First-principles data

* Ti2AgAl3 [P3m1]: DFT-PBEsol E_f -0.1 eV atom⁻¹
* NbSn2S6 [C2/m]: r2SCAN+D3(BJ) E_f -0.8 eV atom⁻¹
* Zr2HfNbSi4Bi4 [No. 107]: DFT-r2SCAN E_f -0.3 eV atom⁻¹
* Sr-Ni-Pd-In compound Sr4Ni3PdIn4 [No. 6]: DFT-PBEsol E_f -0.3 eV atom⁻¹
* CaLa2Ni4Ga2 [C2/m]: BEEF-vdW (remark: doubtful: it includes the strain energy of another functional's geometry) E_f -0.5 eV atom⁻¹
* Ni-In compound NiIn3 [No. 136]: PET-OMat-S (machine-learned potential) E_f -0.1 eV atom⁻¹
* SrBaH2Br4 [No. 6]: rSCAN (remark: doubtful: it includes the strain energy of another functional's geometry) E_f -1.9 eV atom⁻¹
* rhodium nickel silicide Rh4NiSi2 [No. 166]: r2SCAN+rVV10 (remark: doubtful: it includes the strain energy of another functional's geometry) E_f -0.6 eV atom⁻¹
* Fe-Ga compound FeGa [No. 166]: DFT-r2SCAN E_f -0.1 eV atom⁻¹
* TiCu4GeSe6 [No. 8]: DFT-PBEsol (remark: doubtful: it relaxed to a cell whose proportions differ from the given one's by over 8%) E_f -0.4 eV atom⁻¹
* Mo4As5P [No. 8]: DFT (LDA) (remark: doubtful: it includes the strain energy of another functional's geometry) E_f -0.3 eV atom⁻¹
* copper molybdenum chloride Cu2MoCl6 [No. 146], sheet, 1 layer thick: rVV10 E_f -0.8 eV atom⁻¹
* Ba4GaGe7 [P-6m2]: r2SCAN+D3(BJ) (remark: doubtful: it includes the strain energy of another functional's geometry) E_f -0.6 eV atom⁻¹
* Ir2Ti2SiGe [No. 31]: DFT-HSE06 E_f -1.0 eV atom⁻¹
* Ti3CuZn2 [P4/mmm]: r2SCAN+D3(BJ) E_f -0.2 eV atom⁻¹
* indium aluminum gallium phosphide In3AlGaP5 [No. 6]: DFT-PBEsol E_f -0.3 eV atom⁻¹
* Sn4Tl4Ca4Li3Na [No. 215]: DFT-PBEsol E_f -0.4 eV atom⁻¹
* Ca-Ga-Al compound CaGa2Al [No. 62]: DFT-HSE06 (remark: doubtful: it includes the strain energy of another functional's geometry) E_f -0.4 eV atom⁻¹
* SnSeCNF [No. 62]: rev-vdW-DF2 E_f -0.6 eV atom⁻¹
* HgAg2GeS2Te2 [No. 42]: DFT-r2SCAN E_f -0.2 eV atom⁻¹
* Bi2OS2 [No. 12]: r2SCAN+rVV10 (remark: doubtful: it includes the strain energy of another functional's geometry) E_f -0.8 eV atom⁻¹
* Sb4STe5 [No. 8]: SevenNet-0+D3(BJ) (machine-learned potential) E_f -0.2 eV atom⁻¹
* Ba2CaB2Se2S4 [P-1]: DFT-PBEsol E_f -1.3 eV atom⁻¹
* Lu3Sc3In2O [Fmm2]: DFT-PBEsol E_f -0.9 eV atom⁻¹
* hafnium zirconium titanium telluride HfZrTiTe6 [No. 8], sheet, 1 layer thick: r2SCAN+D3(BJ) E_f -0.8 eV atom⁻¹
* cesium lithium tantalum sulfide CsLi3Ta4S12 [No. 204]: SCAN (remark: doubtful: it includes the strain energy of another functional's geometry) E_f -1.1 eV atom⁻¹
* magnesium zinc oxide Mg3ZnO4 [No. 6]: DFT (LDA) (remark: doubtful: it includes the strain energy of another functional's geometry) E_f -2.7 eV atom⁻¹
* Mg4In4Sn [I4/mmm]: DFT-HSE06 (remark: doubtful: it includes the strain energy of another functional's geometry) E_f -0.1 eV atom⁻¹
* W-Pt-Cu-Ag compound WPt3CuAg [No. 139]: DFT (LDA) (remark: doubtful: it includes the strain energy of another functional's geometry) E_f -0.1 eV atom⁻¹
* Li8O2BrCl3 [Amm2]: DFT-r2SCAN E_f -2.0 eV atom⁻¹
* Mg-Pd-Ga compound MgPdGa [No. 189]: SOGGA (remark: doubtful: it includes the strain energy of another functional's geometry) E_f -0.6 eV atom⁻¹
* CsCNSe [No. 62]: DFT-r2SCAN E_f -0.5 eV atom⁻¹